We ran PBEsol+D3 on ordered Mg0.75Hg0.25Te0.75Se0.25 (space group R3m) and found that its formation energy per atom is -0.69 eV atom⁻¹.
When the (11-20) surface of MgCrF6 (space group P312) (4.8 Å film) is calculated with DFT-PBEsol, the ionization potential is 7.51 eV.
When Au-site Sb (Sb_Au) in L12 Au3Cu (1/24 substitution) is calculated with r²SCAN+D3(BJ)-ATM (remark: doubtful), the density of states within about 0.4 eV of the Fermi energy is 0.306 states/eV per atom.
We ran PET-OMAD-S (machine-learned potential) on scandium aluminum vanadium oxide (ScAlV2O8) (space group I-4m2) and found that its largest normal-mode wavenumber at the simulation cell's Brillouin-zone center is 974.4 cm⁻¹.
When In-site Al (Al_In) in Mg2NbRh4In intermetallic (space group P4/mmm) (1/4 substitution) is calculated with DFT-r2SCAN, the density of states within about 0.4 eV of the Fermi energy is 0.302 states/eV per atom.
We ran DFT-HSE06 on Sr2CuP2O8 (space group C2/m) (remark: not the ground state) and found that its largest local magnetic moment (spin contribution) is 0.770 Bohr magnetons.
We ran DFT-HSE06 on HgGeTe (space group P3m1) and found that its density of states within about 0.4 eV of the Fermi energy is 0.107 states/eV per atom.
We ran SevenNet-0 (machine-learned potential) on sodium fluorotitanate (space group P-31m) and found that its GH is 20.75 GPa, its aggregate Young's modulus Y (VRH) is 53.11 GPa, its c11 is 61.40 GPa, its c12 is 23.54 GPa, its c13 is 30.88 GPa and its c33 is 70.91 GPa.
When Ag3PTe4 (space group Pmn21) is calculated with HSE03, the theoretical energy gap is 0.59 eV.
When a (101) film of LaYAu4 (about 10 Å thick, with Ag for the outermost Au) is calculated with HSEsol+SOC, the theoretical energy gap is 0.00 eV.
We ran DFT-HSE06 on the (110) face of Sr2Rh intermetallic (space group Fm-3m) (10.2 Å thick) and found that its work function Φ is 2.75 eV.
We ran MS-B86bl on Zr-site Nb (Nb_Zr) in Hf2Zr2Al3 intermetallic (space group P6/mmm) (1/12 substitution) and found that its density of states within about 0.4 eV of the Fermi energy is 0.569 states/eV per atom.